First-principles data

Task: estimate the r²SCAN result for Hf2TiC3 [P-3m1].
Answer: formation energy -1.07 eV/atom